First-principles data

Crystal & Case & Functional & Remark & Result \\
\hline
La-substituted polar orthorhombic ZrO₂ with La on 6.25% of cation sites and 1.56% of the O sites vacant to compensate it & (111) film, -3% epitaxial strain, one Zr₃₀La₂O₆₃ SQS supercell & r2SCAN & not checked against measurements & a-axis lattice constant 5.251 Å; unit-cell parameter b 5.068 Å; cell length c 5.128 Å \\
rutile TiO₂ with 2 Ti replaced by Mg and 2 oxygen vacancies in a supercell of 8 formula units & energetically most favorable arrangement found, stress-free (P1), referred to the ideal rutile cell with a ≤ b & PBEsol & not checked against measurements; the rutile cell is probably only metastable & a-axis lattice constant 4.577 Å; b lattice parameter 4.649 Å; unit-cell dimension c 3.038 Å; unit-cell volume per formula unit (V/Z) 32.30 Å³; maximum lattice angle deviation from 90° 1.4 deg \\
Sn-doped rutile TiO₂ (1 Sn replacing Ti in 8 formula units) & (110) film at +2% biaxial strain, space group Cm, the ideal rutile cell's axes a ≤ b & r²SCAN+rVV10 & not checked against measurements & a-axis lattice constant 4.632 Å; b lattice parameter 4.632 Å; unit-cell dimension c 3.042 Å; unit-cell volume per formula unit (V/Z) 32.62 Å³; maximum lattice angle deviation from 90° 1.9 deg \\
o-HfO₂ (Pca2₁, polar) & (011) film, +1% epitaxial strain & PBEsol & not checked against measurements & a-axis lattice constant 5.281 Å; unit-cell parameter b 5.019 Å; cell length c 5.049 Å \\
Al₀.₆₇Sc₀.₃₃N:Mg,Hf (2.08 and 2.08 cat%, respectively), layered hexagonal structure with the layers fixed flat & fully relaxed, single Al₃₀Sc₁₆HfMgN₄₈ SQS & LDA & not checked against measurements & a-axis lattice constant 3.421 Å; cell length c 4.249 Å \\
wurtzite GaN co-doped with Zn (6.25% of cation sites) and Mo (2.08% of cation sites) & fully relaxed, single Ga₄₄Zn₃MoN₄₈ SQS & PBEsol & not checked against measurements & a-axis lattice constant 3.193 Å; cell length c 5.193 Å \\
La-substituted polar orthorhombic ZrO₂ with La on 12.5% of cation sites and 3.12% of the O sites vacant to compensate it & fully relaxed, single Zr₂₈La₄O₆₂ SQS & r²SCAN+rVV10 & not checked against measurements; the polar phase is strongly distorted & a-axis lattice constant 5.275 Å; unit-cell parameter b 5.140 Å; cell length c 5.195 Å \\
Ca-substituted polar orthorhombic Hf₀.₅Zr₀.₅O₂ with Ca on 3.12% of cation sites and 1.56% of the O sites vacant to compensate it & (111) film, -2% epitaxial strain, one Zr₁₆Hf₁₅CaO₆₃ SQS supercell & PBEsol & not checked against measurements & a-axis lattice constant 5.198 Å; unit-cell parameter b 5.010 Å; cell length c 5.048 Å \\